Relaxed structures from a DFT study of these cases:
- P on Si's site with added H near the interface of SiO2 on Si(001)
- P on Si's site near the interface of SiO2 on Si(001)

They can include metastable forms and reference structures, such as a clean host or a free molecule. Learned potentials proposed many of the starting structures, and made any amorphous part.

A periodic cell (H6O86PSi165, charge -1), relaxed in r2SCAN:
258
Lattice="12.1738 0 0 0 12.1738 0 -0.3008 0.1299 29.8115" pbc="T T T"
O 5.97 6.06 0.094
Si 9.34 11.241 0.113
O 3.803 1.38 0.205
Si 2.467 8.952 0.403
Si 2.251 0.916 0.531
O 10.383 10.062 0.463
Si 4.486 5.543 0.644
Si 11.737 7.671 0.632
Si 7.093 10.558 0.616
Si 5.285 1.909 0.686
Si 11.889 3.896 0.724
Si 7.459 6.603 0.664
Si 9.543 3.262 0.887
O 9.867 0.272 1.04
Si 2.298 10.977 1.678
Si 3.502 7.327 1.819
Si 6.089 0.065 1.919
Si 1.09 2.417 1.941
Si 7.181 8.576 1.919
Si 10.885 9.42 1.913
Si 8.389 4.942 2.026
Si 12.082 5.854 1.979
Si 4.805 3.719 2.065
Si 9.635 1.381 2.227
Si 4.141 11.553 3.143
Si 5.302 7.997 3.235
Si 0.479 10.412 3.154
Si 2.891 3.128 3.306
Si 1.74 6.628 3.255
Si 9.013 9.078 3.321
Si 7.771 0.676 3.434
Si 6.616 4.268 3.41
Si 10.218 5.537 3.378
Si 11.553 1.774 3.451
Si 1.075 8.536 4.531
Si 3.5 1.207 4.561
Si 5.947 6.16 4.637
Si 4.705 9.788 4.62
Si 10.831 3.663 4.695
Si 2.32 4.899 4.719
Si 9.6 7.32 4.749
Si 8.398 10.943 4.664
Si 12.078 12.095 4.722
Si 7.156 2.463 4.791
Si 1.728 0.597 6.018
Si 5.279 1.818 6.025
Si 0.47 4.292 6.049
Si 4.15 5.513 6.037
Si 11.466 7.948 6.006
Si 2.874 9.143 5.961
Si 6.542 10.354 6.002
Si 10.209 11.542 6.045
Si 9.012 3.053 6.081
Si 7.746 6.716 6.055
Si 9.6 1.206 7.404
Si 1.072 2.436 7.373
Si 4.707 3.657 7.384
Si 8.361 4.881 7.413
Si 12.031 6.118 7.392
Si 3.493 7.338 7.369
Si 7.128 8.54 7.396
Si 10.807 9.725 7.403
Si 2.295 10.947 7.375
Si 5.924 12.17 7.38
Si 7.749 0.613 8.747
Si 2.883 3.058 8.744
Si 1.683 6.703 8.748
Si 0.458 10.36 8.736
Si 4.106 11.549 8.749
Si 11.417 1.84 8.752
Si 6.527 4.252 8.759
Si 10.193 5.507 8.751
Si 5.306 7.925 8.756
Si 8.957 9.126 8.754
Si 3.479 1.217 10.089
Si 7.143 2.437 10.121
Si 10.801 3.678 10.117
Si 2.275 4.87 10.119
Si 5.889 6.08 10.115
Si 9.523 7.294 10.121
Si 1.041 8.524 10.089
Si 4.696 9.738 10.126
Si 8.346 10.957 10.109
Si 12.001 12.175 10.092
Si 1.646 0.594 11.44
Si 11.369 7.918 11.424
Si 5.295 1.831 11.458
Si 8.957 3.096 11.481
Si 0.468 4.253 11.489
Si 4.084 5.468 11.514
Si 7.695 6.668 11.498
Si 2.86 9.094 11.463
Si 6.513 10.364 11.481
Si 10.167 11.599 11.457
Si 9.609 1.284 12.811
Si 1.051 2.386 12.843
Si 11.976 6.103 12.783
Si 7.062 8.509 12.819
Si 10.752 9.739 12.768
Si 2.249 10.93 12.773
Si 5.921 12.211 12.835
Si 4.712 3.629 12.868
Si 8.316 4.87 12.927
Si 3.442 7.295 12.878
Si 8.897 9.165 14.104
Si 0.424 10.297 14.11
Si 4.062 11.543 14.134
Si 7.76 0.757 14.153
Si 11.366 1.931 14.234
Si 2.893 2.963 14.205
Si 10.22 5.449 14.192
Si 1.593 6.645 14.204
Si 5.246 7.93 14.238
Si 6.463 4.203 14.326
P 1.574 4.548 15.17
Si 9.577 7.357 15.421
Si 8.314 11.053 15.388
Si 11.968 12.148 15.421
Si 3.499 1.104 15.615
Si 5.784 6.098 15.596
Si 0.999 8.507 15.585
Si 4.677 9.782 15.59
Si 10.909 3.764 15.675
Si 7.096 2.381 15.778
Si 7.81 6.563 16.697
Si 6.412 10.91 16.741
Si 10.203 11.365 16.731
Si 1.671 0.169 16.788
Si 8.862 3.564 16.837
Si 11.159 8.385 16.837
Si 2.739 9.411 16.902
Si 5.481 0.998 16.953
O 8.245 5.07 17.195
Si 2.115 4.857 17.308
O 10.635 9.868 17.263
O 2.185 10.886 17.373
Si 4.373 5.638 17.456
O 1.019 5.978 17.747
H 9.937 12.223 17.915
O 7.684 7.588 17.969
O 1.22 1.02 18.108
O 6.979 10.211 18.137
H 5.131 4.624 18.248
O 1.802 3.585 18.279
O 11.364 7.695 18.301
O 3.055 8.543 18.279
O 9.212 3.095 18.395
O 10.769 5.219 18.762
Si 11.975 6.285 18.77
Si 4.19 7.512 18.845
Si 7.051 8.766 18.863
Si 1.797 2.176 19.067
Si 4.783 1.168 19.226
O 5.52 8.371 19.198
O 3.331 1.875 19.456
Si 9.785 4.155 19.478
O 4.641 11.836 19.875
O 5.813 2.031 20.138
O 0.459 6.374 20.225
O 7.945 8.881 20.206
O 8.594 4.912 20.281
O 3.768 6.912 20.33
O 0.857 2.182 20.389
O 10.676 3.377 20.554
H 2.293 11.093 20.561
O 6.171 5.818 20.751
O 8.184 1.464 21.057
Si 3.636 11.35 21.076
O 10.781 0.853 21.173
Si 11.621 2.253 21.173
O 8.899 11.142 21.15
H 2.461 8.018 21.303
Si 7.438 5.03 21.388
Si 6.738 2.05 21.458
Si 4.848 6.427 21.462
Si 8.2 9.743 21.548
Si 9.282 0.444 21.651
Si 0.548 6.988 21.7
O 1.671 8.135 21.844
O 4.202 10.004 21.779
O 6.939 3.583 21.925
O 11.3 7.644 22.082
O 3.576 0.345 22.202
O 4.16 5.265 22.344
O 5.288 7.702 22.343
O 6.772 9.952 22.278
O 9.176 9.025 22.601
Si 5.347 9.286 22.649
O 6.049 1.196 22.671
O 11.881 2.706 22.711
O 0.829 5.71 22.657
O 7.895 5.879 22.699
Si 4.51 1.177 23.212
O 4.007 2.708 23.168
O 10.04 4.583 23.243
O 9.136 0.55 23.265
Si 10.4 8.236 23.267
Si 3.976 4.251 23.587
Si 11.094 3.529 23.861
Si 8.999 5.656 23.859
Si 1.155 5.326 24.179
O 9.777 7.037 24.172
O 11.32 9.157 24.24
O 2.541 4.524 24.26
O 5.114 9.48 24.251
O 11.394 0.223 24.438
Si 9.952 0.935 24.592
O 4.369 0.499 24.694
O 5.116 4.527 24.712
O 10.215 2.519 24.764
O 0 4.339 24.755
O 1.807 11.999 24.945
O 1.233 6.682 25.04
O 8.356 5.11 25.234
O 4.838 7.08 25.155
Si 5.51 8.514 25.493
O 7.136 8.464 25.64
Si 0.323 12.152 25.578
Si 3.193 0.122 25.75
Si 11.246 9.389 25.849
O 9.161 0.441 25.892
Si 4.978 5.644 25.878
O 9.66 9.439 26.149
O -0.147 10.754 26.29
O 0.391 1.32 26.523
Si 1.188 7.39 26.486
O 2.332 8.536 26.511
O -0.241 8.145 26.642
Si 8.135 9.271 26.639
O 2.982 1.401 26.736
Si 7.762 5.094 26.731
O 3.408 11.017 26.717
O 3.699 5.263 26.767
O 6.3 5.78 26.784
O 7.507 10.76 26.78
O 4.888 8.975 26.924
O 7.462 3.578 27.188
Si 8.319 12.11 27.155
Si 3.389 9.497 27.269
Si 1.613 1.927 27.441
O 1.781 3.549 27.595
O 1.421 6.218 27.6
O 7.284 1.051 27.678
O 8.763 5.901 27.723
Si 2.501 5.005 27.809
O 8.2 8.501 28.057
Si 7.282 2.508 28.378
O 9.322 11.754 28.371
Si 8.752 7.152 28.79
O 1.285 1.209 28.859
O 3.038 9.411 28.851
H -0.182 4.26 29.125
O 5.887 2.576 29.218
H 6.014 10.481 29.177
O 8.555 2.758 29.335
O 3.172 5.131 29.275
O 10.284 7.407 29.314
O 0.673 8.452 29.806

A periodic cell (H6O86PSi165, net moment 1 μB), relaxed in r2SCAN:
258
Lattice="12.1738 0 0 0 12.1738 0 -0.3008 0.1299 29.8115" pbc="T T T"
O 5.965 6.058 0.093
Si 9.335 11.24 0.11
O 3.797 1.379 0.208
Si 2.463 8.952 0.398
Si 2.244 0.916 0.525
O 10.375 10.056 0.458
Si 4.481 5.541 0.64
Si 11.734 7.669 0.627
Si 7.086 10.556 0.611
Si 5.28 1.909 0.683
Si 11.881 3.894 0.718
Si 7.455 6.601 0.657
Si 9.537 3.258 0.882
O 9.863 0.262 1.049
Si 2.29 10.977 1.673
Si 3.496 7.327 1.814
Si 6.082 0.063 1.914
Si 1.082 2.417 1.936
Si 7.176 8.575 1.912
Si 10.878 9.416 1.907
Si 8.383 4.938 2.022
Si 12.076 5.852 1.975
Si 4.799 3.718 2.062
Si 9.628 1.38 2.225
Si 0.471 10.413 3.15
Si 4.134 11.552 3.136
Si 1.734 6.628 3.248
Si 5.296 7.996 3.227
Si 2.884 3.127 3.3
Si 9.005 9.077 3.316
Si 7.762 0.675 3.43
Si 11.546 1.774 3.448
Si 6.61 4.266 3.406
Si 10.21 5.535 3.372
Si 1.068 8.535 4.524
Si 3.493 1.206 4.554
Si 5.94 6.16 4.63
Si 4.698 9.787 4.612
Si 10.823 3.662 4.691
Si 2.312 4.899 4.712
Si 9.591 7.318 4.743
Si 8.39 10.941 4.657
Si 12.069 12.094 4.718
Si 7.147 2.46 4.787
Si 1.721 0.596 6.009
Si 5.269 1.814 6.021
Si 0.463 4.292 6.041
Si 4.144 5.511 6.028
Si 7.737 6.715 6.048
Si 11.459 7.948 5.997
Si 2.869 9.141 5.953
Si 6.533 10.352 5.994
Si 10.198 11.54 6.041
Si 9.003 3.051 6.075
Si 9.586 1.204 7.401
Si 1.065 2.436 7.363
Si 4.698 3.656 7.376
Si 8.349 4.88 7.404
Si 12.023 6.119 7.383
Si 3.487 7.335 7.36
Si 7.118 8.539 7.39
Si 10.799 9.723 7.396
Si 2.29 10.947 7.364
Si 5.914 12.165 7.375
Si 7.734 0.613 8.746
Si 11.408 1.838 8.738
Si 2.875 3.057 8.736
Si 10.182 5.509 8.738
Si 1.676 6.704 8.738
Si 8.948 9.126 8.745
Si 0.454 10.359 8.721
Si 4.097 11.541 8.745
Si 6.515 4.251 8.752
Si 5.297 7.923 8.752
Si 3.476 1.215 10.079
Si 7.122 2.439 10.121
Si 10.789 3.678 10.097
Si 2.27 4.872 10.109
Si 5.879 6.076 10.111
Si 9.515 7.293 10.113
Si 1.041 8.528 10.076
Si 4.683 9.729 10.128
Si 8.334 10.954 10.102
Si 11.996 12.174 10.075
Si 1.646 0.58 11.42
Si 11.365 7.932 11.4
Si 10.165 11.591 11.438
Si 5.274 1.833 11.47
Si 8.948 3.095 11.465
Si 0.455 4.251 11.465
Si 4.072 5.469 11.512
Si 7.684 6.672 11.493
Si 2.848 9.086 11.471
Si 6.503 10.361 11.476
Si 11.975 6.116 12.746
Si 9.585 1.272 12.783
Si 1.051 2.375 12.804
Si 7.048 8.509 12.821
Si 10.75 9.741 12.762
Si 2.245 10.928 12.776
Si 5.908 12.205 12.831
Si 4.674 3.637 12.883
Si 8.281 4.86 12.907
Si 3.425 7.279 12.892
Si 7.755 0.746 14.139
Si 10.195 5.513 14.129
Si 8.89 9.171 14.092
Si 0.422 10.286 14.11
Si 4.056 11.546 14.138
Si 11.384 1.862 14.18
Si 2.845 2.959 14.223
Si 1.558 6.631 14.219
Si 5.234 7.933 14.249
Si 6.441 4.21 14.329
P 1.533 4.541 15.229
Si 9.57 7.379 15.425
Si 8.315 11.055 15.384
Si 11.98 12.13 15.434
Si 10.859 3.742 15.51
Si 3.511 1.109 15.629
Si 5.78 6.101 15.61
Si 0.994 8.505 15.6
Si 4.672 9.79 15.601
Si 7.117 2.384 15.754
Si 7.812 6.566 16.699
Si 6.421 10.912 16.744
Si 10.196 11.37 16.737
Si 1.685 0.172 16.807
Si 8.892 3.565 16.856
Si 11.156 8.394 16.851
Si 2.739 9.409 16.917
Si 5.51 1.013 16.964
O 8.279 5.067 17.165
O 10.627 9.876 17.273
Si 2.116 4.867 17.357
O 2.18 10.883 17.388
Si 4.378 5.633 17.476
O 1.026 6.006 17.758
H 9.93 12.238 17.913
O 7.695 7.578 17.978
O 1.219 1.037 18.11
O 6.999 10.204 18.127
O 1.764 3.602 18.319
H 5.137 4.612 18.257
O 11.348 7.697 18.31
O 3.055 8.534 18.285
O 9.257 3.091 18.391
O 10.791 5.203 18.727
Si 11.976 6.296 18.784
Si 4.196 7.513 18.86
Si 7.063 8.765 18.869
Si 1.799 2.179 19.09
Si 4.796 1.179 19.237
O 5.527 8.376 19.183
O 3.345 1.895 19.431
Si 9.817 4.156 19.489
O 4.641 11.842 19.863
O 5.82 2.043 20.147
O 0.447 6.372 20.238
O 7.952 8.884 20.21
O 8.612 4.907 20.269
O 3.783 6.909 20.339
O 0.878 2.158 20.419
O 10.72 3.386 20.552
H 2.303 11.093 20.556
O 6.188 5.813 20.747
O 8.187 1.452 21.044
Si 3.645 11.349 21.075
O 10.784 0.858 21.173
Si 11.637 2.247 21.196
O 8.919 11.136 21.159
H 2.467 8.016 21.322
Si 7.458 5.031 21.387
Si 6.752 2.05 21.466
Si 4.868 6.422 21.47
Si 8.208 9.743 21.558
Si 9.289 0.444 21.657
Si 0.547 6.99 21.716
O 1.668 8.14 21.846
O 4.213 10 21.766
O 6.969 3.583 21.925
O 11.298 7.644 22.09
O 3.592 0.348 22.193
O 4.179 5.263 22.349
O 5.312 7.705 22.337
O 6.776 9.964 22.275
O 9.171 9.013 22.61
Si 5.356 9.289 22.65
O 6.059 1.198 22.676
O 11.885 2.701 22.73
O 0.834 5.71 22.663
O 7.918 5.886 22.688
Si 4.518 1.179 23.216
O 4.016 2.709 23.165
O 9.135 0.569 23.265
O 10.046 4.578 23.25
Si 10.401 8.234 23.28
Si 3.984 4.25 23.595
Si 11.098 3.528 23.881
Si 9.007 5.654 23.865
Si 1.161 5.327 24.188
O 9.786 7.032 24.185
O 11.32 9.161 24.245
O 5.115 9.48 24.247
O 2.546 4.524 24.259
O 11.389 0.219 24.44
Si 9.95 0.938 24.6
O 4.368 0.498 24.692
O 5.121 4.525 24.721
O 10.219 2.519 24.782
O 0.007 4.341 24.766
O 1.806 12 24.943
O 1.239 6.684 25.043
O 8.347 5.108 25.23
O 4.84 7.079 25.152
Si 5.509 8.514 25.492
O 7.136 8.465 25.636
Si 0.322 12.152 25.578
Si 3.191 0.123 25.75
O 9.15 0.438 25.891
Si 4.978 5.647 25.883
Si 11.245 9.392 25.855
O 9.658 9.443 26.151
O -0.147 10.756 26.295
O 0.389 1.323 26.519
Si 1.187 7.393 26.49
O 2.329 8.54 26.514
O -0.243 8.146 26.645
Si 8.133 9.27 26.639
O 2.981 1.404 26.734
Si 7.758 5.092 26.73
O 3.408 11.02 26.718
O 3.697 5.269 26.769
O 6.3 5.785 26.79
O 7.501 10.757 26.785
O 4.887 8.976 26.921
O 7.456 3.576 27.185
Si 8.31 12.109 27.156
Si 3.388 9.5 27.269
Si 1.61 1.93 27.436
O 1.777 3.552 27.592
O 1.418 6.221 27.604
O 7.273 1.048 27.678
O 8.764 5.895 27.721
Si 2.497 5.007 27.808
O 8.196 8.496 28.055
Si 7.274 2.507 28.374
O 9.316 11.76 28.372
Si 8.75 7.148 28.784
O 1.28 1.212 28.855
O 3.038 9.414 28.852
H -0.187 4.259 29.121
O 5.881 2.578 29.217
H 6.005 10.48 29.173
O 8.547 2.754 29.333
O 3.166 5.127 29.277
O 10.281 7.403 29.312
O 0.67 8.452 29.805

A periodic cell (H6O86PSi165, charge -1), relaxed in r2SCAN:
258
Lattice="12.1738 0 0 0 12.1738 0 -0.3008 0.1299 29.8115" pbc="T T T"
O 5.965 6.091 0.093
Si 9.343 11.257 0.132
O 3.803 1.409 0.209
Si 2.453 8.96 0.403
Si 2.256 0.934 0.547
O 10.394 10.086 0.482
Si 4.478 5.569 0.633
Si 11.72 7.688 0.632
Si 7.097 10.584 0.635
Si 5.285 1.941 0.69
Si 11.895 3.923 0.726
Si 7.454 6.634 0.667
Si 9.548 3.293 0.891
O 9.875 0.305 1.036
Si 2.311 10.995 1.681
Si 3.505 7.352 1.821
Si 6.099 0.102 1.925
Si 1.103 2.451 1.944
Si 7.189 8.604 1.931
Si 10.894 9.44 1.929
Si 8.4 4.98 2.03
Si 12.087 5.881 1.983
Si 4.813 3.755 2.064
Si 9.649 1.412 2.226
Si 4.156 11.584 3.148
Si 5.308 8.029 3.239
Si 0.494 10.442 3.159
Si 2.904 3.166 3.309
Si 1.746 6.663 3.258
Si 9.022 9.114 3.334
Si 7.786 0.716 3.437
Si 6.627 4.309 3.41
Si 10.229 5.577 3.385
Si 11.567 1.812 3.452
Si 1.097 8.575 4.536
Si 3.523 1.246 4.56
Si 5.971 6.202 4.644
Si 4.729 9.825 4.626
Si 10.855 3.705 4.698
Si 2.342 4.94 4.721
Si 8.42 10.987 4.67
Si 12.103 12.136 4.721
Si 7.182 2.509 4.791
Si 9.626 7.364 4.762
Si 1.754 0.641 6.017
Si 5.305 1.864 6.021
Si 4.174 5.558 6.039
Si 11.496 8 6.019
Si 2.896 9.188 5.964
Si 6.568 10.396 6.009
Si 10.236 11.589 6.048
Si 9.039 3.103 6.084
Si 0.497 4.337 6.051
Si 7.774 6.763 6.064
Si 5.955 0.049 7.376
Si 9.639 1.259 7.404
Si 1.114 2.485 7.372
Si 4.745 3.706 7.382
Si 8.4 4.932 7.421
Si 12.07 6.167 7.396
Si 3.523 7.389 7.366
Si 7.172 8.591 7.409
Si 10.851 9.787 7.417
Si 2.329 10.999 7.378
Si 7.785 0.669 8.736
Si 11.463 1.894 8.749
Si 2.925 3.113 8.745
Si 5.334 7.984 8.749
Si 4.139 11.61 8.749
Si 6.563 4.306 8.759
Si 10.239 5.558 8.758
Si 1.72 6.759 8.753
Si 9.01 9.18 8.77
Si 0.502 10.43 8.755
Si 12.068 0.087 10.118
Si 3.529 1.282 10.099
Si 7.19 2.489 10.117
Si 10.864 3.729 10.118
Si 2.33 4.929 10.122
Si 5.921 6.142 10.102
Si 9.597 7.348 10.138
Si 1.092 8.588 10.093
Si 4.741 9.803 10.118
Si 8.402 11.03 10.105
Si 1.71 0.702 11.487
Si 5.351 1.887 11.464
Si 9.016 3.138 11.463
Si 0.53 4.312 11.496
Si 4.13 5.534 11.521
Si 7.735 6.73 11.465
Si 11.449 7.969 11.457
Si 2.912 9.171 11.456
Si 6.569 10.431 11.462
Si 10.225 11.672 11.458
Si 5.971 0.085 12.837
Si 9.664 1.346 12.832
Si -0.09 6.15 12.816
Si 7.129 8.581 12.789
Si 10.806 9.813 12.77
Si 2.3 11.006 12.776
Si 1.138 2.505 12.919
Si 4.754 3.684 12.869
Si 8.353 4.925 12.856
Si 3.48 7.37 12.87
Si 10.24 5.536 14.099
Si 8.952 9.227 14.099
Si 0.465 10.397 14.11
Si 4.114 11.592 14.14
Si 7.817 0.781 14.163
Si 5.322 8 14.19
Si 11.439 1.979 14.255
Si 2.999 3.058 14.31
Si 6.543 4.26 14.281
Si 1.689 6.712 14.28
Si 9.664 7.41 15.38
Si 8.365 11.088 15.428
Si 5.918 6.176 15.523
Si 1.046 8.602 15.546
Si -0.132 12.22 15.47
Si 3.582 1.148 15.636
Si 10.961 3.887 15.578
Si 4.729 9.822 15.569
Si 7.183 2.439 15.749
Si 2.36 4.893 15.655
Si 7.916 6.607 16.651
Si 1.761 0.215 16.838
Si 8.962 3.624 16.829
Si 11.243 8.409 16.82
Si 6.436 10.947 16.756
Si 10.27 11.39 16.758
Si 2.783 9.444 16.871
Si 5.561 1.067 16.982
Si 4.204 5.595 17.024
P 0.828 3.981 17.148
O 8.303 5.103 17.161
O 10.71 9.887 17.265
O 2.277 10.917 17.389
O 0.454 5.501 17.655
H 4.701 4.395 17.768
O 7.846 7.651 17.908
H 10.002 12.223 17.959
O 1.304 1.001 18.19
O 3.038 8.497 18.207
O 6.889 10.186 18.158
O 11.439 7.69 18.269
O 9.279 3.1 18.363
O 1.576 3.629 18.663
Si 4.108 7.342 18.652
Si 11.781 6.221 18.822
Si 7.013 8.702 18.795
O 5.519 8.103 18.933
O 10.412 5.427 19.084
Si 1.777 2.131 19.24
Si 4.793 1.218 19.253
O 3.357 1.942 19.514
Si 9.708 4.069 19.589
O 4.63 11.872 19.866
O 5.833 2.048 20.181
O 0.489 6.349 20.156
O 3.737 6.753 20.151
O 7.801 8.831 20.201
O 8.433 4.538 20.447
O 10.795 3.276 20.457
H 2.282 11.064 20.471
O 0.882 1.894 20.577
O 6.098 5.692 20.758
Si 3.606 11.33 21.027
O 8.699 11.153 21.126
O 10.687 0.772 21.237
O 8.155 1.533 21.189
Si 11.599 2.126 21.225
H 2.434 7.993 21.157
Si 4.738 6.329 21.371
Si 7.297 4.905 21.505
Si 8.113 9.699 21.524
Si 6.665 2.024 21.559
Si 9.18 0.4 21.706
Si 0.561 6.927 21.651
O 4.192 9.97 21.683
O 1.741 8.015 21.825
O 11.334 7.633 22.032
O 3.488 0.269 22.203
O 6.736 3.527 22.154
O 5.139 7.629 22.24
O 4.029 5.201 22.287
O 6.728 9.812 22.344
O 9.208 9.025 22.485
O 0.766 5.649 22.63
Si 5.258 9.198 22.605
O 5.962 1.075 22.683
O 11.796 2.654 22.744
O 7.806 5.851 22.724
O 3.937 2.643 23.149
Si 4.42 1.106 23.212
O 9.978 4.569 23.203
Si 10.404 8.229 23.192
O 9.054 0.425 23.324
Si 3.894 4.195 23.547
Si 8.961 5.656 23.84
Si 11.005 3.508 23.859
O 9.75 7.041 24.09
O 2.462 4.454 24.243
Si 1.09 5.28 24.158
O 11.293 9.151 24.195
O 4.988 9.4 24.2
O 11.339 0.243 24.461
Si 9.879 0.913 24.612
O 4.296 0.451 24.7
O 10.09 2.51 24.739
O -0.087 4.323 24.749
O 5.045 4.492 24.659
O 1.193 6.643 25.01
O 1.738 11.988 24.96
O 4.802 7.033 25.136
O 8.376 5.127 25.245
Si 5.44 8.482 25.459
O 7.069 8.476 25.606
Si 0.259 12.144 25.6
Si 4.939 5.592 25.843
Si 11.193 9.367 25.806
Si 3.126 12.274 25.763
O 9.122 0.447 25.937
O 9.602 9.419 26.085
O -0.216 10.731 26.279
Si 1.137 7.362 26.452
O 2.271 8.518 26.493
O 0.34 1.302 26.561
O 11.876 8.114 26.594
Si 8.084 9.264 26.605
O 2.934 1.387 26.741
Si 7.747 5.074 26.726
O 3.665 5.219 26.745
O 6.267 5.718 26.745
O 3.341 10.998 26.729
O 7.469 10.754 26.789
O 4.827 8.952 26.889
O 7.477 3.547 27.168
Si 8.283 12.095 27.188
Si 3.333 9.471 27.254
Si 1.574 1.916 27.459
O 1.75 3.538 27.617
O 1.386 6.201 27.575
O 7.26 1.034 27.739
O 8.721 5.886 27.743
Si 2.474 4.997 27.802
O 8.173 8.485 28.017
Si 7.278 2.515 28.389
O 9.307 11.731 28.381
Si 8.731 7.16 28.783
O 3.012 9.384 28.84
O 1.27 1.202 28.883
H -0.181 4.299 29.129
O 5.881 2.617 29.221
H 6.023 10.505 29.193
O 8.547 2.788 29.346
O 3.16 5.164 29.262
O 10.262 7.428 29.314
O 0.656 8.471 29.808
